First-principles data

SrAuBi (P-6m2); r²SCAN; ΔH_f -0.80 eV per atom
RhCo₂Ni₂Al₅ (P4/mmm); HISS (remark: without LO-TO splitting); ω_max(Γ) 454 1/cm
CuGa₂PS₂ (I-4m2), +3% uniaxial strain along [001]; GGA-PBEsol; calculated energy band gap 0.45 eV
TaNb2W5 (Amm2); r²SCAN; density 16.10 g/cm3; average nearest-neighbor distance 2.775 Å; lattice parameter a 6.426 Å; unit-cell parameter b 6.419 Å; cell parameter along the c axis 12.86 Å
La₅Ga₄ (C2/m), on the lattice of La5Si4; r²SCAN; mean density of states in a window of roughly ±0.2 eV centred on E_F 0.808 states/eV per atom
zinc sulfide (P6₃mc), at 5 GPa; HSE; calculated energy band gap 3.68 eV [measured: ZnS (cubic, F-43m) at ambient pressure: band gap 3.8 eV (single crystal)]
ordered ZnS₀.₆Se₀.₄ (Cm); GGA-PBEsol; electron effective mass m* 0.13 mₑ
Fe₅Co₆In (Immm); GGA-PBEsol; atomic volume 11.6 Å³/atom
MgCd₂Sn₂S₅ (R-3m); GGA-PBEsol; G_VRH 31.84 GPa; Young's modulus (Voigt–Reuss–Hill average) 83.37 GPa; elastic stiffness constant C11 112.8 GPa; elastic stiffness constant C12 49.93 GPa; elastic stiffness constant C13 55.08 GPa
BaSrSnBiO₆ (F-43m); r²SCAN-L; mean density of states in a window of roughly ±0.2 eV centred on E_F 0.114 states/eV per atom
antipolar orthorhombic zirconia, +4.5% shear strain between [010] and [001]; evGW@r²SCAN; calculated energy band gap 5.65 eV [measured: unstrained ZrO2 (phase not stated): band gap 5.6 eV (nominal reported gap)]
RbBe₄P₃ (R-3m); GGA-PBEsol; hole conductivity effective mass (directional harmonic mean) 0.399 mₑ
ordered Sr₀.₅Ca₀.₅PbTe₂ (Imma), Imma order with 46% unlike pairs; GGA-PBEsol; atomic volume 33.8 Å³/atom
In₄Al₃P₆Sb (R3m); SOGGA; atomic volume 24.1 Å³/atom
K6Fe2O5 (Cm), +1.6% uniaxial strain along [001]; GGA-PBEsol; magnetic moment per atom 0.00 μ_B/atom
Mg₂TaSe₃ (P-3m1); SevenNet-0 (machine-learned potential); bulk modulus B_0 105 GPa
W₂Mn₃Au (P6₃/mmc); GGA-PBEsol; density 15.40 g/cm3; average nearest-neighbor distance 2.429 Å; lattice parameter a 4.749 Å; cell parameter along the c axis 8.055 Å; average of the 16 shortest interatomic distances from the W site 2.844 Å
Ag2ZnGeTe4 (I-42m); DFT-LDA (remark: doubtful: it includes the strain energy of another functional's geometry); ΔH_f -0.06 eV per atom
Au3Ge (I4/mcm), at 9 GPa; MS-B86bl; mean density of states in a window of roughly ±0.4 eV centred on E_F 0.372 states/eV per atom
SrCaBeP₂ (Cmc2₁); PET-MAD-S 1.6 (machine-learned potential); G_VRH 36.39 GPa; Young's modulus (Voigt–Reuss–Hill average) 90.04 GPa; polycrystalline Poisson's ratio ν (Hill average) 0.237; polycrystalline longitudinal sound velocity 5.910 km s⁻¹; transverse sound velocity v_t of the polycrystalline aggregate 3.469 km s⁻¹; θ_D from the mean sound velocity 409.7 K
Mg₃Lu₄Ga (P4/mmm); r²SCAN-L; ΔH_f -0.19 eV per atom
Cu2GeSeTe2 (Cmc21); BEEF-vdW; mean density of states in a window of roughly ±0.4 eV centred on E_F 0.286 states/eV per atom
ordered Ga₀.₅Al₀.₅Sb (P6₃mc); DFT-LDA; mean density of states in a window of roughly ±0.2 eV centred on E_F 0.317 states/eV per atom
CaLa₃Au₂Si₂ (P1); BEEF-vdW; mean density of states in a window of roughly ±0.4 eV centred on E_F 0.788 states/eV per atom
CrRh (Pmma), +1.8% shear strain between [010] and [001]; r²SCAN; average nearest-neighbor distance 2.542 Å; shortest Rh–neighbor distance in the first coordination shell 2.545 Å; maximum first-shell Rh–neighbour separation r_max 2.767 Å
Sr₃PbH₂ (Cmcm); r²SCAN+rVV10; ΔH_f -0.71 eV per atom
La₄RhLi₃ (Pmm2); GGA-PBEsol; calculated energy band gap 0.00 eV
FeCoPt (P6₃/mmc), at 4.5 GPa; GGA-PBEsol; ΔV/V -1.778 %
Ag₃InAl₂Se₆ (I-42d); SG4 (remark: doubtful: it includes the strain energy of another functional's geometry); energy relative to the ordered I-4 structure 0.988 meV/atom
ScRhGa (Pnma); GGA-PBEsol; bulk modulus B_0 132 GPa
Ca₂LuAgTe₄ (P2/m); TASK; calculated direct gap E_g,dir 1.892 eV
Hf₃CN₂ (C2/m); r²SCAN; lattice parameter a 16.71 Å; unit-cell parameter b 3.224 Å; cell parameter along the c axis 5.586 Å; density 13.47 g/cm3; average nearest-neighbor distance 2.257 Å